Calculated properties

compound	symmetry	theory	magnetic moment [μB per atom]
CuGeSbTe	R-3m, no. 166	r²SCAN+rVV10	0.00